Simulation summary

crystal  space group  case  method  theoretical smallest valence-to-conduction band gap at the same k-point [eV]
Ga2Si2S5O  Cm  -  DFT-HSE06  2.204
scandium gallium nitride ScGaN2  R-3m  using the InGaN2 cell parameters  DFT-r2SCAN  2.892
Al4NP2As  Pmm2  -  mBEEF  0.364
Al2SeS  P21/m  -  DFT-r2SCAN  2.276